PET-MAD-S 1.6 (machine-learned potential) run on FeB-type TiSi, +1.5% uniaxial strain along [100] finished: atomic volume = 14.9 Å³ per atom
GFN1-xTB (tight binding) run on Ga3PAs2 (Cm), +1% uniaxial strain along [010] finished: lowest ω_opt(Γ) (< 0 if imaginary) = 54.64 cm^-1